Calculations on the hexagonal Mo1 N3 Re4(0001) surface (space group P63/mmc, No. 194) with r2SCAN yield a work function of 5.76 eV.
With r2SCAN, we obtain for the tetragonal Ag1 Cu6 Zn6(110) surface (space group I4/mmm, No. 139) a work function of 4.76 eV.
Calculations on the hexagonal Cu1 In3 Ru2 Zr3(30-31) surface (space group P-62m, No. 189) with r2SCAN yield a work function of 4.05 eV.
Calculations on the trigonal Ca1 Se2 Si2(01-11) surface (space group P-3m1, No. 164) with r2SCAN+rVV10 yield a work function of 4.36 eV.
Calculations on the tetragonal Au2 Lu1 Mg1 Sn2(113) surface (space group P-4m2, No. 115) with r2SCAN yield a work function of 4.18 eV.
With r2SCAN, we obtain for the tetragonal Ba4 Nb4 O24 Pb3 Ti4(001) surface (space group P-42m, No. 111) a work function of 3.08 eV.
With r2SCAN+rVV10, we obtain for the hexagonal Au2 Ta1(0001) surface (space group P6/mmm, No. 191) a work function of 4.50 eV.
Calculations on the trigonal Mg3 N4 O2 Ti3(01-14) surface (space group P-3m1, No. 164) with r2SCAN yield a work function of 2.64 eV.